{"compound": "TeAsF", "space_group": "P3m1", "method": "BEEF-vdW", "average electron effective mass [m0]": 0.14}
{"compound": "RbLiMgO2", "space_group": "C2/m", "method": "AM05", "average electron effective mass [m0]": 0.40}
{"compound": "RbHgAuS2", "space_group": "Cmme", "method": "r2SCAN", "average electron effective mass [m0]": 0.46}
{"compound": "MnCd3Se4", "space_group": "P-42m", "method": "r2SCAN", "average electron effective mass [m0]": 0.15}
{"compound": "ZnHfN2", "space_group": "I4_1/amd", "method": "PBEsol", "average electron effective mass [m0]": 0.38}
{"compound": "Ba2PbV6O18", "space_group": "C222", "method": "PBEsol", "average electron effective mass [m0]": 2.87}
{"compound": "InAl4Sb4As", "space_group": "R3m", "method": "r2SCAN", "remark": "doubtful: the gap is so narrow that the bands may be inverted", "average electron effective mass [m0]": 0.10}
{"compound": "K2MgGeS4", "space_group": "I-42m", "method": "LDA", "average electron effective mass [m0]": 0.68}
{"compound": "Ba2HfPdO6", "space_group": "Fm-3m", "method": "HLE17", "remark": "doubtful", "average electron effective mass [m0]": 0.39}
{"compound": "CaMg2NSb", "space_group": "P4/mmm", "method": "r2SCAN", "average electron effective mass [m0]": 0.10}
{"compound": "Sc5GaN6", "space_group": "P2/m", "method": "HSE06", "average electron effective mass [m0]": 0.29}
{"compound": "Cs2BiOF5", "space_group": "I4mm", "method": "HLE17", "average electron effective mass [m0]": 2.18}
{"compound": "ordered Cd0.8Zn0.2Te", "space_group": "R3m", "method": "r2SCAN", "average electron effective mass [m0]": 0.10}
{"compound": "Au3NbSe3Te", "space_group": "R3m", "method": "r²SCAN+D3(BJ)-ATM", "average electron effective mass [m0]": 0.27}
{"compound": "Cu4TiTe3S", "space_group": "Cm", "method": "r2SCAN", "average electron effective mass [m0]": 0.74}
{"compound": "NaBaAlH6", "space_group": "F-43m", "method": "r2SCAN", "average electron effective mass [m0]": 0.42}